{"formula": "a single Cr adatom at a close-packed step of Ir(100)", "xc": "r2SCAN+rVV10", "distance to the nearest Ir atom (at the step's foot) [Å]": 2.55, "Bader charge (at the step's foot) [e]": 0.95, "magnitude of its Hirshfeld spin moment (at the step's foot) [μB]": 3.50}